Formula  Case  Functional  Remark  Result
missing C atom near the interface of SiO2 on the polar faces of 4H-SiC  4H-SiC(000-1) C face against SiO2, interface 2, 3.1 Å into the 4H-SiC, 4 Si nearest neighbours  r2SCAN  one site in one model; the same calculation in HSE06 missed its lab check  Hubbard U of the defect level, U_eff, with q = -2 as the middle charge state 0.91 eV
Ti on Hf's site near the interface of amorphous HfO2 on amorphous SiO2  0.4 Å into the amorphous HfO2 from interface 2, at a site bonded to 7 O  HISS  one site in one model; not converged with the cell's size; the same calculation in HSE06 missed its lab check  Hubbard U of the defect level, U_eff, with q = -1 as the middle charge state 1.79 eV